Computed values

We ran HISS on a Ge dangling bond (backed by two O and one Ge) with added OH near the interface of GeO2 on Ge(001) (model 2) (1.2 angstroms inside the GeO2 (amorphous) from interface 1) (remark: one site in one model; shallow levels aren't counted; a lower structure may be missing) and found that its stable charge across the gap of Ge is 0.00 e.